{"formula": "Al2O3 (amorphous, 7.2 surface OH per nm²)", "case": "surface Al atom (bonded to 6 O; 3.5 Å below the adsorbate-free surface's top heavy atom) beside intact adsorbed CH2, coverage 0.90 per nm²", "xc": "PBEsol ΔSCF on r²SCAN+rVV10 geometries", "remark": "one small patch, and a learned potential made the glass; the surface is metastable, as it has a lower form; its calibration, in a metal, may not carry over; at best metastable, as a reacted form is lower; a bond of the surface opens", "core-level Al 2p3/2 binding energy (from the vacuum level of the adsorbate-free surface, calibrated to one measured line) [eV]": 78.91}